crystal  system  method  remark  result
β-Si3N4(0001) with 6.0 OH and 6.0 NH per nm²  etch step (*N)2(*NH)Si(OH) + HF(g) → (*N)2SiF(OH)···*NH2 (HF adding across the Si-N back bond (to *NH), with a neighbouring group of the surface as the proton's relay), 1.50 nm² cell  HSE06-D3(BJ)//r2SCAN+rVV10  not checked against measurements; the surface is metastable, as it has a lower form  adsorption energy before reaction (negative if bound) -0.49 eV; reaction energy (from the separated reactants to the product) 0.51 eV; reaction energy (from the separated reactants to the product, at the best site found) 0.42 eV
otherwise hydrogen-terminated Ge(110) surface  reaction H2Se(g) → SeH* + H* (dissociative adsorption) at two bonded surface atoms (bare Ge and bare Ge), 1.36 nm² slab cell  HSE06-D3(BJ)//r2SCAN+rVV10  not checked against measurements  adsorption energy before reaction (negative if bound) -0.86 eV; reaction energy (from the separated reactants to the product) -2.16 eV
hydroxylated bixbyite In2O3(111) with 3.4 bridging OH/nm²  reaction O-InMe2* + H2O → O-InMe(OH)* + CH4 (co-reactant's ligand exchange; following O-H* + InMe3 → O-InMe2* + CH4; the grafted In is bonded to one O and one OH of the surface), 1.78 nm² slab cell  HSE06-D3(BJ)//r2SCAN+rVV10  not checked against measurements  adsorption energy before reaction (negative if bound) -1.05 eV; reaction energy (from the separated reactants to the separated products) -0.85 eV; reaction energy (from the separated reactants to the adsorbed products, before desorption) -1.07 eV; desorption energy of the gaseous product 0.22 eV
otherwise H-covered 4H-SiC(0001) with bilayer steps  reaction SiHCl(g) → SiHCl* (addition to dangling bonds; the Si atom bridges the two sites) at two neighbouring atoms of a step's edge (bare C and bare C), 2.62 nm² cell  rev-vdW-DF2//r2SCAN+rVV10  not checked against measurements; one of the step's bonds has already formed  adsorption energy before reaction (negative if bound) -3.26 eV
chlorinated monoclinic HfO2(-111), with 9.2 Cl per nm²  ligand transfer Cl* + Al(CH3)3 → CH3* + AlCl(CH3)2, which hands CH3 to a top Hf atom (originally bonded to 4 O and 3 Cl), 1.31 nm² cell  r2SCAN+rVV10  not checked against measurements; includes the strain of a crowded layer  adsorption energy before reaction (negative if bound) -0.60 eV
(101) surface of α-cristobalite SiO2 with a single-silanol density of 4.9 nm⁻²  etch step (*O)3Si(CH3) + H(g) → (*O)3Si(CH2•) + H2(g) (H• taking H), periodic slab with a lateral area of 1.63 nm²  r2SCAN+rVV10  not checked against measurements  adsorption energy before reaction (negative if bound) -0.09 eV; reaction energy (from the separated reactants to the separated products) -0.10 eV; reaction energy (from the separated reactants to the adsorbed products, before desorption) -0.16 eV; desorption energy of the gaseous product 0.06 eV
hydroxyl-covered α-Al2O3(0001) surface bearing 15.3 bridging OH groups nm⁻²  reaction O-H* + Si2H6 → O-SiH3* + SiH4 (first ligand exchange), 1.37 nm² slab cell  HSE06-D3(BJ)//r2SCAN+rVV10  not checked against measurements  adsorption energy before reaction (negative if bound) -0.50 eV; reaction energy (from the separated reactants to the separated products) 0.65 eV; reaction energy (from the separated reactants to the separated products, at the best site found) -1.11 eV; reaction energy (from the separated reactants to the adsorbed products, before desorption) 0.24 eV; desorption energy of the gaseous product 0.41 eV
otherwise H-covered In0.25Ga0.75N(0001)  reaction NH3(g) + CH3* → NH2* + CH4(g) (exchange with a surface group; the molecule's H atom bonds to the surface group's C atom, and the rest of the molecule stays on the surface) at a surface Ga atom, H on three top atoms in four, a neighbouring Ga bears H, 1.11 nm² cell  r2SCAN+rVV10  not checked against measurements; one random arrangement of the alloy  adsorption energy before reaction (negative if bound) -1.77 eV; reaction energy (from the separated reactants to the separated products) -0.42 eV; reaction energy (from the separated reactants to the adsorbed products, before desorption) -0.71 eV; desorption energy of the gaseous product 0.30 eV
clean Si0.5Ge0.5(001)-2×1  reaction SiH3CH3(g) → SiH2CH3* + H* (dissociative adsorption) at the two atoms of one dimer (bare Si and bare Si), 2.46 nm² cell  rev-vdW-DF2//r2SCAN+rVV10  not checked against measurements; one random arrangement of the alloy  adsorption energy before reaction (negative if bound) -0.42 eV; reaction energy (from the separated reactants to the product) -1.98 eV
otherwise H-passivated Si(001)-2×1 surface with rebonded SB steps  reaction BH3(g) → BH2* + H* (dissociative adsorption) at the two atoms of the upper terrace's last dimer (bare Si and bare Si), 4.73 nm² slab cell  HSE06-D3(BJ)//r2SCAN+rVV10 with a ωB97M-V cluster correction  not checked against measurements  adsorption energy before reaction (negative if bound) -2.12 eV; reaction energy (from the separated reactants to the product) -2.16 eV
clean (110)-oriented AlAs surface  reaction Zn(CH3)2(g) → ZnCH3* + CH3* (dissociative adsorption; ZnCH3 goes to the As atom and CH3 to the Al atom) at two bonded surface atoms (bare Al and bare As), 1.36 nm² slab cell  ωB97M-V//r2SCAN+rVV10  not checked against measurements  adsorption energy before reaction (negative if bound) -1.39 eV; reaction energy (from the separated reactants to the product) -1.59 eV
bare TiN(100) facet  reaction SiMe3Cl → SiMe3* + Cl* (dissociative adsorption), 1.16 nm² slab cell  rev-vdW-DF2//r2SCAN+rVV10  not checked against measurements; its electronic state is in doubt  adsorption energy before reaction (negative if bound) -0.57 eV
clean Si(001)-2×1, with one As atom in the nearest like top site that isn't bonded to the site  reaction BH3(g) → BH2* + H* (dissociative adsorption) at the two atoms of one dimer (bare Si and bare Si), 2.36 nm² cell  r2SCAN+rVV10  not checked against measurements  adsorption energy before reaction (negative if bound) -2.22 eV; reaction energy (from the separated reactants to the product) -2.20 eV
clean Pnma-NiSi(010) (shortest cell edge along b)  etch step CCl4(g) → CCl2 (on 2 Ni) + 2 Cl (each on 1 Si), where the CCl2 is held only through its Cl, with no bond from its C to the surface (CCl4 breaking its C-Cl bond), lateral cell area of 1.13 nm²  rev-vdW-DF2//r2SCAN+rVV10  not checked against measurements; the surface is metastable, as it has a lower form  adsorption energy before reaction (negative if bound) -0.62 eV